Computed values

crystal & symmetry & theory & result \\
\hline
AgBi3O6 & P2_1/c, monoclinic & r2SCAN meta-GGA & mean Bader charge (Ag) 0.71 e; mean Bader charge (Bi) 2.13 e; mean Bader charge (O) -1.18 e \\
Y5PtAg4 & P4/mmm, tetragonal & r2SCAN meta-GGA & mean Bader charge (Y) 1.63 e; mean Bader charge (Pt) -2.01 e; mean Bader charge (Ag) -1.53 e \\
CsRbZrO3 & C2/c, monoclinic & r2SCAN meta-GGA & mean Bader charge (Cs) 0.84 e; mean Bader charge (Rb) 0.83 e; mean Bader charge (Zr) 2.50 e; mean Bader charge (O) -1.39 e \\
ScTi2Pd8 & C2/m, monoclinic & r2SCAN meta-GGA & mean Bader charge (Sc) 1.66 e; mean Bader charge (Ti) 1.55 e; mean Bader charge (Pd) -0.60 e \\